{"compound": "SiSn", "space_group": "Pm-3m, no. 221", "method": "GFN1-xTB (tight binding)", "V/N [Å^3/atom]": 17.2}